Simulation summary

At the PET-OMat-S (machine-learned potential) level, ZnCr2O4 (zinc chromite) in #141 (+2.25% equibiaxial strain in (001), other strain components zero) (remark: doubtful) shows an E(ε) − E(0) of 12.63 meV/atom and a mean in-plane stress σ∥ (positive = tensile) of 7.793 GPa.
According to r²SCAN, CuInSSe in #25 (uniaxial [100] strain of -2.25%) has an E(ε) − E(0) of 2.733 meV/atom and a σ (uniaxial, tension positive) of -1.609 GPa.
According to PET-OMAD-S+D3(BJ) (machine-learned potential), MoSSe in #187 (ε_biax = +2.4% in the (0001) plane) has an E(ε) − E(0) of 15.71 meV/atom and a mean in-plane stress σ∥ (positive = tensile) of 5.804 GPa.
According to rVV10, Sc2AlN3 in #164 (uniaxial [11-20] strain of +1%) has an E(ε) − E(0) of 1.094 meV/atom and a σ (uniaxial, tension positive) of 3.276 GPa.
At the GGA-PBEsol level, GaAl2B2N5 in #8 (uniaxial [001] strain of -2%) shows an E(ε) − E(0) of 3.603 meV/atom and a σ (uniaxial, tension positive) of -6.426 GPa.
At the MACE-MPA-0 (machine-learned potential) level, GdSeS in #129 (applied [100]–[001] shear of +1.12%) shows an E(ε) − E(0) of 0.319 meV/atom and a shear stress of 0.419 GPa.
At the GGA-PBEsol level, Mo2Co2NiSi4 in #156 (+3% equibiaxial strain in (0001), other strain components zero) shows an E(ε) − E(0) of 30.91 meV/atom and a mean in-plane stress σ∥ (positive = tensile) of 11.42 GPa.
At the GGA-PBE level, ordered Ba0.5Sr0.5TiO3 in #225 (uniaxial ε_[001] = -3%, ε⊥ = 0) shows an E(ε) − E(0) of 12.13 meV/atom and a σ (uniaxial, tension positive) of -10.37 GPa.